## Cd2AsBr (space group P3m1, trigonal)
PBE results
volume per atom: 33 Å³ per atom

## PbHfBa2O6 (space group P4/mmm, tetragonal), +1% equibiaxial strain in (001)
PET-MAD-S 1.6+D3(BJ) (machine-learned potential) results
volume per atom: 15 Å³ per atom

## MnNa4N2S (space group P4/mmm, tetragonal), under 3 GPa
SevenNet-l3i5 (machine-learned potential) results
volume per atom: 15 Å³ per atom

## Ge2Si (space group P3m1, trigonal)
r2SCAN results
volume per atom: 22 Å³ per atom

## NbPb2YO6 (space group P4/mmm, tetragonal)
PBEsol results
volume per atom: 15 Å³ per atom

## HfZr2GeO8 (space group Cm)
WC results
volume per atom: 13 Å³ per atom

## VTiHf2Si4 (space group Pmm2, orthorhombic)
r2SCAN results
volume per atom: 16 Å³ per atom

## Zr2CrSi6 (space group C222), -3.6% biaxial strain in the (100) plane
PBE results
volume per atom: 14 Å³ per atom